| formula | symmetry | method | result |
|---|---|---|---|
| AgCd2InSe4 | Pmn21 | r2SCAN+rVV10 | D_calc 5.65 g/cm3; energy relative to competing phases 2 meV atom⁻¹; cohesion energy 3.02 eV atom⁻¹ |
| HfTiSi | I4/mmm | r2SCAN | E_form -0.78 eV atom⁻¹ |